Task: estimate the r2SCAN+rVV10 result for the reaction HfBr2* + F* + SiBr4(g) → HfBr3* + SiFBr3(g) at a top Hf atom (originally bonded to 6 F; already out on the surface, 6.3 Å from its lattice site) on surface-fluorinated monoclinic HfO2(-111) (F coverage: 18.3 atoms/nm²) (surface: rebuilt, cell area: 1.31 nm²) (remark: not checked against measurements; the surface has many rebuilt forms, and lower ones may exist; the surface is metastable, as it has a lower form).
Answer: ΔE of ligand uptake -0.27 eV

Task: estimate the ωB97X-D3(BJ) result for the product complex for the gas-phase abstraction reaction TiF4 + GeH3 → TiF3 + GeH3F (doublet spin state).
Answer: distance between the Ti and F atoms whose bond is broken in the reaction 2.07 Å, MBO(Ti–F) for the bond broken during the reaction 0.28, separation of the germanium and fluorine atoms between which the reaction forms a bond 1.84 Å and germanium-fluorine bond order from Mayer analysis for the bond that the reaction forms 0.61

Q: What does r2SCAN give for a normal Al-O bond in the near-interface region of Al2O3 on Si(001) (1.8 Å into the amorphous Al2O3 from interface 1, the upper (001) face of Si against Al2O3, total charge 0, reaction: Al-O + H2O → Al-OH + H-O) (remark: one path at one site in one model; an end point may not be fully relaxed; more than one step, with one saddle converged; the path dips below its start; only H's modes are counted, with one too many at the saddle; not checked against measurements)?
A: The forward-barrier shift from zero-point motion with hydrogen is -0.025 eV, the ΔE_ZPE‡ (forward, D) is -0.017 eV, the ΔE_ZPE,rev (H) is 0.006 eV, the zero-point vibrational energy correction to the reverse activation barrier, deuterium isotope is 0.005 eV, the change in reaction energy due to zero-point energy, for hydrogen is -0.031 eV and the zero-point energy correction to the reaction energy, with deuterium is -0.022 eV.

Task: estimate the harmonic transition-state theory on r2SCAN+rVV10//rev-vdW-DF2 result for the reaction MoCp2* → Mo(Cp)* + (Cp)* on Mo/Si-terminated tetragonal MoSi2(110) (remark: the same calculation in rev-vdW-DF2 missed its lab check on barriers).
Answer: log10 of the rate constant of the forward reaction in s⁻¹ at 200 °C 5.7, log10 of the rate constant of the forward reaction in s⁻¹ at 300 °C 7.1, log10 of the rate constant of the forward reaction in s⁻¹ at 400 °C 8.1 and log10 of the reverse reaction rate per site in s⁻¹ at unit coverages and 300 °C 7.8

Task: estimate the rev-vdW-DF2 result for the elementary step CHCHCHCHC* + * → CCHCHCHC* + H* on Mo5Si3(110) with Si termination (remark: this method missed its lab check).
Answer: activation energy from the adsorbed reactant 0.70 eV

Q: What does HSE06 give for the Li-Ti pair (Li_i–Ti_Hf) in monoclinic hafnia (total magnetic moment 1 μB for q = 0 and 2 μB for q = -1) (remark: such values missed their lab check)?
A: The reorganization energy in charge state 0, from the optimized geometry of charge state -1 is 0.93 eV, the Huang-Rhys parameter for charge state 0, from the relaxed geometry of charge state -1 is 17, the 1D effective phonon energy ħΩ, charge 0, 0/-1 CCD is 48 meV, the reorganization energy in charge state -1, from the optimized geometry of charge state 0 is 0.87 eV, the Huang-Rhys parameter for charge state -1, from the relaxed geometry of charge state 0 is 17 and the 1D effective phonon energy ħΩ, charge -1, 0/-1 CCD is 45 meV.

Q: What does DD-r2SCAN + one-dimensional multiphonon theory with HSE06 coupling give for W on Ge's site in diamond-cubic Ge (space group Fd-3m) (net spin 2 μB at charge 0 and 1 μB at charge -1) (remark: the spin is unsure; other routes probably dominate; such values missed their lab check badly, and real capture can be far faster)?
A: The electron capture cross section by direct multiphonon emission at 300 K for the defect in charge state 0 is 3.9e-20 cm².

Task: estimate the r2SCAN result for monolayer NbOFCl (NbOI2 type, ordered Cl/F bridges, metals paired across the chlorine bridges) (in a form with the metals paired across the other halogen, from a polar start, on its own relaxed lattice) (remark: not checked against measurements).
Answer: E_rel (reference: polar structure) 610.39 meV per 8-atom cell

Task: estimate the r2SCAN + T-matrix and Boltzmann transport result for O-site N (NO) in ZnO (zinc oxide) (neutral defect, S = 1/2, concentration 1 × 10²⁰ cm⁻³, directionally averaged) (remark: this method missed its lab check; leaves out scattering by the defect's spin or reorientation; the change in the bonds probably reaches beyond the atoms calculated).
Answer: lattice thermal conductivity κL at 300 K for a boundary mean free path of 20 nm 10.4 W m-1 K-1, lattice thermal conductivity κL at 300 K for a boundary mean free path of 100 nm 20.1 W m-1 K-1 and lattice thermal conductivity κL at 300 K for a boundary mean free path of 1000 nm 31.9 W m-1 K-1

Task: estimate the r2SCAN molecular dynamics result for the recoil ejection of Ti from the surface of fluorinated anatase TiO2(001), with 4.7 terminal F per nm² (15.93 eV Ti recoil perpendicular to and away from the surface, site 1.67 Å below the outermost atom, 5 Ti–O surface bonds, cell area 1.28 nm², 0 K, one run).
Answer: potential energy gain after 6.91 fs 2.39 eV, potential energy gain after 14.71 fs 4.80 eV, potential energy gain after 22.19 fs 6.62 eV, potential energy gain after 33.7 fs 9.42 eV, potential energy gain after 48.89 fs 11.09 eV and potential energy gain after 65.46 fs 11.44 eV

Task: estimate the r2SCAN result for a Ga atom (bonded to 3 O and 1 H; to 4 O without the defect; 1.69 Å from the defect) at interstitial H (charge -1; as H on metal; nearest metals Zn at 1.7 Å, Ga at 1.7 Å, Ga at 3.2 Å, Ga at 3.3 Å and Ga at 3.4 Å) in amorphous oxide of Ga and Zn in the atomic ratio 2:1 (remark: not checked against measurements; a learned potential made the glass; usually not the lowest form at this charge; includes a lasting rearrangement of the glass; without the cell's charged background, about 0.2 eV higher per unit of positive charge; with the core hole its sign may differ).
Answer: initial-state Ga 1s core-level shift (CLS) from the mean Ga binding energy in the defect-free film 0.44 eV and change in the atom's initial-state Ga 1s binding energy on introducing the defect 0.21 eV

Task: estimate the rev-vdW-DF2 result for cyclic surface species [C(CH2CH3)CH2CH2CH2CH2] on the Al termination of NiAl(100).
Answer: nearest surface Al distance from adsorbate C 2.07 Å and longest C–C bond in the adsorbed species 1.56 Å